DFT results

Calculations on Ta2Nb4As3P3 in Imm2, #44 with DFT (LDA) yield a N(E) within ~0.4 eV of EF of 0.259 states/eV per atom.

With DFT-r2SCAN, we obtain for ordered AlAs0.5Sb0.5 in Cm, #8 a N(E) within ~0.4 eV of EF of 0.270 states/eV per atom.

With rev-vdW-DF2, we obtain for Rh_Pt in orthorhombic platinum silicide in Pnma, #62 (25% Rh-doped) a N(E) within ~0.4 eV of EF of 0.236 states/eV per atom.

Calculations on neutral V_Hf in HfTaW2Si2 in Fmm2, #42 (36-atom supercell) with DFT (LDA) yield a N(E) within ~0.4 eV of EF of 0.670 states/eV per atom.

Calculations on Ba2Au3CuAs4 in C222, #21 with OFR2 yield a N(E) within ~0.4 eV of EF of 0.368 states/eV per atom.

With DFT-PBEsol, we obtain for Zn_Ni in ScNi2Al3 in P63/mmc, #194 (1-in-16 replacement) a N(E) within ~0.4 eV of EF of 0.424 states/eV per atom.

With r2SCAN+rVV10, we obtain for Ge_Co in B2 CoGa (1-in-16 replacement) a N(E) within ~0.4 eV of EF of 0.409 states/eV per atom, a spin polarization ratio near the Fermi energy of 7.43 %, a total spin moment per cell of 9.473 μ_B and a highest spin magnetic moment among all atomic sites of 0.894 μ_B.

With mBEEF, we obtain for LaY4Ag in P4/mmm, #123 a N(E) within ~0.4 eV of EF of 1.433 states/eV per atom.

With DFT-r2SCAN, we obtain for Au_Rh in La2Rh3Ni in R-3m, #166 (1-in-12 replacement) a N(E) within ~0.4 eV of EF of 0.614 states/eV per atom.

Calculations on Y_Sc in Mg7Sc in Fm-3m, #225 (1-in-8 replacement) with DFT-r2SCAN yield a N(E) within ~0.4 eV of EF of 0.687 states/eV per atom.

Calculations on neutral V_Pt (next to 4 Au, 4 Pt and 4 Zn) in Pt3AuZn2 in P4/mmm, #123 (24-atom supercell) with DFT-PBEsol yield a N(E) within ~0.4 eV of EF of 0.333 states/eV per atom.

Calculations on neutral V_Y (next to 3 P and 3 S) in Y8CP3S4 in R-3m, #166 (32-atom supercell) with DFT-PBEsol yield a N(E) within ~0.4 eV of EF of 0.184 states/eV per atom.

Calculations on Zr_Sc in CaMgScIn in F-43m, #216 (1-in-8 replacement) with DFT-r2SCAN yield a N(E) within ~0.4 eV of EF of 0.632 states/eV per atom.

Calculations on Pt_Fe in FeAl6 in Cmcm, #63 (1-in-4 replacement) with r2SCAN+rVV10 yield a N(E) within ~0.4 eV of EF of 0.333 states/eV per atom.

Calculations on B19 WIr with DFT (LDA) yield a N(E) within ~0.4 eV of EF of 0.636 states/eV per atom.

With optB88-vdW, we obtain for a neutral He interstitial in AuInSn in F-43m (24-atom cell) (remark: doubtful) a N(E) within ~0.4 eV of EF of 0.332 states/eV per atom.